DFT results

1. Bi4AuPd (space group #14), (010) surface, thickness t = 13.6 Å: DFT-PBEsol surface energy 0.45 J/m2
2. CoIr3 (space group #139), (100) surface, thickness t = 7.5 Å: PET-OMat-S (machine-learned potential) surface energy 2.77 J/m2